Mg2Y3Zn [P-3m1] was studied in DFT-r2SCAN, where its DOS within ~0.4 eV of E_F equals 0.895 states/eV per atom.